DFT results

HSE06 gives trigonal ordered Ga0.5Al0.5N (space group P3m1, #156) (-2.4% (10-10) biaxial strain) a theoretical band gap Eg of 4.41 eV. AM05 predicts that Hf2SiGe (space group Pmn21) has a theoretical band gap Eg of 0.00 eV.